With MACE-MPA-0 (machine-learned potential), we obtain for BSi2As (No. 122) ((100) plane strained biaxially by +1%, remaining dimensions unchanged) a lowest optical phonon at the zone centre (negative if imaginary) of 92.78 cm⁻¹.
With optB88-vdW, we obtain for Te (tellurium) (No. 152) (+1.5% [0001]/[1-100] shear strain) a lowest optical phonon at the zone centre (negative if imaginary) of 81.52 cm⁻¹.
With MACE-MPA-0 (machine-learned potential), we obtain for Pb2SeTe (No. 164) a lowest optical phonon at the zone centre (negative if imaginary) of 23.19 cm⁻¹.
Calculations on GaInZn (No. 129) with HSE yield a lowest optical phonon at the zone centre (negative if imaginary) of 45.63 cm⁻¹.
Calculations on TiSi3C4 (No. 25) with r²SCAN yield a lowest optical phonon at the zone centre (negative if imaginary) of 204.2 cm⁻¹, a mean electronic relative permittivity of 9.167 and a long-wavelength refractive index (mean over directions) of 3.028.
Calculations on ZrTi2Sr3O9 (No. 164) (biaxial ε∥ = +1.2%, (0001) plane) with GGA-PBEsol yield a lowest optical phonon at the zone centre (negative if imaginary) of -66.78 cm⁻¹, a mean electronic relative permittivity of 5.653, a long-wavelength refractive index (mean over directions) of 2.378 and a birefringence (extraordinary less ordinary index) of -0.020.
With HSEsol, we obtain for rock-salt scandium monosulphide (No. 225) (ε = +3.6% along [110], all other strain components zero) a lowest optical phonon at the zone centre (negative if imaginary) of 304.2 cm⁻¹.
With GGA-PBEsol, we obtain for KN3 (potassium azide) (No. 123) a lowest optical phonon at the zone centre (negative if imaginary) of 87.31 cm⁻¹, a mean electronic relative permittivity of 2.488, a long-wavelength refractive index (mean over directions) of 1.577 and a birefringence (extraordinary less ordinary index) of 0.424. As measured, KN3 (I4/mcm) has an electronic permittivity of 2.3 and a size of the birefringence of 0.14 (at 589 nm, approximate value).
Calculations on Ta4CO (No. 12) with r²SCAN yield a lowest optical phonon at the zone centre (negative if imaginary) of 16.82 cm⁻¹.
Calculations on Cu3C (P6322) with r²SCAN (remark: doubtful) yield a lowest optical phonon at the zone centre (negative if imaginary) of 76.95 cm⁻¹.
With PET-MAD-S 1.6 (machine-learned potential), we obtain for AlVO4 (Fd-3m) a lowest optical phonon at the zone centre (negative if imaginary) of 156.3 cm⁻¹.
Calculations on PbV3 (No. 223) (using the V3Pt cell parameters) with HSE yield a lowest optical phonon at the zone centre (negative if imaginary) of 88.92 cm⁻¹.
With HSE, we obtain for Mg2Cu2Sr3P4 (No. 164) a lowest optical phonon at the zone centre (negative if imaginary) of 64.30 cm⁻¹.
With DFT-LDA, we obtain for Cu2LiSi (No. 225) (pressurized to 5 GPa) a lowest optical phonon at the zone centre (negative if imaginary) of 160.5 cm⁻¹.
With GGA-PBEsol, we obtain for ZnCd2SeTe2 (No. 21) a lowest optical phonon at the zone centre (negative if imaginary) of 18.18 cm⁻¹.
Calculations on Au3In (Pm-3m) with GGA-PBEsol yield a lowest optical phonon at the zone centre (negative if imaginary) of 54.78 cm⁻¹, an electron-phonon coupling constant λ of 0.606 and an electrons' mean free path at 300 K of 7.202 nm.